Simulation summary

At the MS2 level, a sheet of WS2 shows an electron affinity of 3.88 eV.
At the PBE level, a sheet of InGaSe2 (+3.2% uniaxial strain along a shortest lattice vector, other dimensions held) (remark: doubtful) shows an electron affinity of 4.66 eV.
According to HSE06, an atomically thin sheet of GeBi2Te4 (+1% uniaxial strain along the shortest lattice vector) has an electron affinity of 4.13 eV.
At the PBEsol level, an atomically thin sheet of SnGeSe2 (strained +4.8% along both in-plane axes) (remark: doubtful) shows an electron affinity of 3.81 eV.
According to HSE06, an atomically thin sheet of manganous fluoride has an electron affinity of 2.92 eV.
At the LDA level, an atomically thin sheet of SnGeSeTe (remark: doubtful) shows an electron affinity of 4.39 eV.
At the PBE level, an atomically thin sheet of SnGeO2 (-1.2% uniaxial strain along the shortest lattice vector) shows an electron affinity of 2.49 eV.
At the PBEsol level, an atomically thin sheet of As2Sb2SeS3Te2 (remark: doubtful) shows an electron affinity of 4.95 eV.
According to PBEsol, an atomically thin sheet of InBi2SbTe6 (strained +0.5% along both in-plane axes) (remark: doubtful) has an electron affinity of 4.64 eV.
According to PBEsol, an atomically thin sheet of Mo3S4Te2 (+0.8% uniaxial strain along the shortest lattice vector) (remark: doubtful) has an electron affinity of 3.45 eV.
According to LDA+U, an atomically thin sheet of ZnCdI4 has an electron affinity of 4.15 eV.
At the LDA level, an atomically thin sheet of Pt2SnS6 shows an electron affinity of 4.93 eV.